{"compound": "Ni_Al substitution at the Σ3 (111)[1-10] STGB in CsCl-type RuAl", "system": "3.24 solute atoms/nm²", "method": "LDA", "nickel solute magnetic moment [μB]": 0.00}